{"compound": "rhombohedral Ag5As", "space_group": "R32", "method": "r²SCAN", "electronic DOS g(E_F) [states/eV per atom]": 0.203}
{"compound": "HfIr2", "space_group": "Fd-3m", "method": "r²SCAN", "electronic DOS g(E_F) [states/eV per atom]": 0.865}
{"compound": "titanium nitride", "system": "fixed ZrN cell", "method": "GGA-PBE", "electronic DOS g(E_F) [states/eV per atom]": 0.610, "mean Fermi velocity ⟨v_F⟩ [10⁵ m/s]": 5.313}
{"compound": "hexagonal zinc tin nitride", "space_group": "P-6m2", "method": "LDA", "electronic DOS g(E_F) [states/eV per atom]": 0.299}
{"compound": "HfZr2CN2", "space_group": "P3m1", "system": "at 6 GPa", "method": "LDA", "electronic DOS g(E_F) [states/eV per atom]": 0.311}
{"compound": "cubic NbCo2", "space_group": "Fd-3m", "method": "WC", "electronic DOS g(E_F) [states/eV per atom]": 1.480}
{"compound": "cubic potassium metaantimonate", "space_group": "Pm-3m", "system": "at 2 gigapascals", "method": "RPBE", "electronic DOS g(E_F) [states/eV per atom]": 0.095}
{"compound": "cubic scandium arsenide", "space_group": "Fm-3m", "system": "fixed ScP cell", "method": "PW91", "electronic DOS g(E_F) [states/eV per atom]": 0.128}
{"compound": "orthorhombic RuWO5", "space_group": "Amm2", "system": "(100)-plane biaxial strain: +1.5%", "method": "LDA", "electronic DOS g(E_F) [states/eV per atom]": 0.232}
{"compound": "orthorhombic CuCoPtNi", "space_group": "Pmmm", "method": "PW91", "electronic DOS g(E_F) [states/eV per atom]": 1.262, "mean Fermi velocity ⟨v_F⟩ [10⁵ m/s]": 2.674, "spin polarisation near the Fermi level [%]": -60.46, "maximum site-projected spin moment [Bohr magnetons]": 1.762}
{"compound": "Sn", "space_group": "Fm-3m", "method": "LAK", "electronic DOS g(E_F) [states/eV per atom]": 0.523}
{"compound": "rhombohedral ordered Pb3P0.5As1.5", "space_group": "R-3m", "system": "(0001)-plane biaxial strain: +1%", "method": "GGA-PBEsol", "remark": "doubtful: the k-mesh, or the interpolation on it, may be too coarse", "electronic DOS g(E_F) [states/eV per atom]": 0.153}
{"compound": "rock-salt ZrC", "space_group": "Fm-3m", "method": "WC", "electronic DOS g(E_F) [states/eV per atom]": 0.155, "mean Fermi velocity ⟨v_F⟩ [10⁵ m/s]": 5.349}
{"compound": "tetragonal ordered Ba0.5Sr0.5WO3", "space_group": "P4/mmm", "method": "WC", "electronic DOS g(E_F) [states/eV per atom]": 0.316}
{"compound": "GaAlNP", "space_group": "Pmm2", "system": "+1% uniaxial strain along [100], other dimensions held", "method": "LDA", "electronic DOS g(E_F) [states/eV per atom]": 0.024}
{"compound": "hexagonal SnSi2", "space_group": "P6/mmm", "method": "GGA-PBE", "electronic DOS g(E_F) [states/eV per atom]": 0.601, "ΔE (vs. C2/m phase) [meV atom⁻¹]": 320.7}
{"compound": "hexagonal V3Cu3Sn2", "space_group": "P-6m2", "system": "fixed Mn3Cu3Sn2 cell", "method": "GGA-PBEsol", "electronic DOS g(E_F) [states/eV per atom]": 0.766}
{"compound": "tetragonal LaYPt4Pb4", "space_group": "P4mm", "method": "GGA-PBE", "remark": "doubtful", "electronic DOS g(E_F) [states/eV per atom]": 0.553}
{"compound": "HfTa", "space_group": "Cmmm", "system": "on the lattice of TiTa", "method": "GGA-PBEsol", "electronic DOS g(E_F) [states/eV per atom]": 1.496, "mean Fermi velocity ⟨v_F⟩ [10⁵ m/s]": 4.825, "VRH shear modulus G [GPa]": 55.38, "modulus of elasticity (Hill average) [GPa]": 153.6, "VRH Poisson's ratio": 0.387, "polycrystalline longitudinal elastic wave velocity v_l [km s⁻¹]": 4.141}
{"compound": "rhombohedral ordered In0.5Ga0.5Sb0.75P0.25", "space_group": "R3m", "system": "(0001)-plane biaxial strain: +1%", "method": "GGA-PBE", "electronic DOS g(E_F) [states/eV per atom]": 0.114, "strain energy per atom [meV atom⁻¹]": 1.546, "mean in-plane stress (negative in compression) [GPa]": 0.848}
{"compound": "cubic Sn4Ge3C", "space_group": "P-43m", "method": "SCAN", "electronic DOS g(E_F) [states/eV per atom]": 0.093}
{"compound": "trigonal NbSn2S3Se3", "space_group": "P3m1", "system": "-4.5% biaxial strain parallel to (0001), zero out-of-plane strain", "method": "r2SCAN+rVV10", "electronic DOS g(E_F) [states/eV per atom]": 0.231}
{"compound": "hexagonal LaAgO2", "space_group": "P-6m2", "system": "(0001)-plane biaxial strain: -1.5%", "method": "PBEsol+D3", "electronic DOS g(E_F) [states/eV per atom]": 0.061}
{"compound": "hexagonal ordered In0.5Al0.5Sn2C", "space_group": "P-6m2", "method": "r²SCAN", "electronic DOS g(E_F) [states/eV per atom]": 0.338}